Simulation summary

Crystal  Symmetry  Method  Magnetic moment [Bohr magnetons per atom]
Zr₄CoPd₄Pb₄  P4̄3m  r2SCAN  0.00
SrNi₅  P6/mmm  r2SCAN  0.43